[r2SCAN+rVV10] freestanding HfO2 membrane with (111) faces and 5 cation layers, derived from the polar oIII polymorph (Pca2_1), polar axis: c, adsorbate: O as peroxide, atoms added per face per cell: 1, cell area: 45 Å² (remark: not checked against measurements): change from the bulk in the spacing between cation layers 1 and 2 (counted from the polarization's positive face) = 1.4 %, change from the bulk in the spacing between cation layers 2 and 3 (counted from the polarization's positive face) = 0.7 %, change from the bulk in the spacing between cation layers 3 and 4 (counted from the polarization's positive face) = 0.7 %, change from the bulk in the spacing between cation layers 4 and 5 (counted from the polarization's positive face) = -0.1 %
[r2SCAN+rVV10] freestanding ZrO2 membrane with (111) faces and 5 cation layers, derived from the polar oIII polymorph (Pca2_1), clean slab at -3% equibiaxial strain, polar axis along [001], surfaces named for the initial (as-cut) polarization direction (remark: this method missed its lab check; the film left that phase as it relaxed, and what it became depends on the search): change from the bulk in the spacing between cation layers 1 and 2 (counted from the polarization's positive face) = -1.5 %, change from the bulk in the spacing between cation layers 2 and 3 (counted from the polarization's positive face) = 0.4 %, change from the bulk in the spacing between cation layers 3 and 4 (counted from the polarization's positive face) = 0.4 %, change from the bulk in the spacing between cation layers 4 and 5 (counted from the polarization's positive face) = -1.5 %